{"formula": "(-111) face of bare monoclinic HfO2", "case": "ordered monolayer of the carboxylic acid C13H23F3O2 (R-COOH → RCOO* + H*, R = 12,12,12-trifluorododecyl, H* on a surface anion), 2.29 molecules per square nanometre, with 1 in the computational cell", "xc": "BEEF-vdW on rev-vdW-DF2 geometries", "remark": "not checked against measurements", "per-molecule reaction energy ΔE_r (from the uncoated surface and gaseous reactant, ΔE_r < 0 favorable) [eV]": -2.88}
{"formula": "the gas-phase dissociation Rh(acac)(cod) → Rh(cod) + acac", "case": "acac: acetylacetonato, cod: 1,5-cyclooctadiene", "xc": "r2SCAN-D4//ωB97X-D3(BJ)", "remark": "not checked against measurements", "energy required to break the bond at T = 0 K [eV]": 4.42}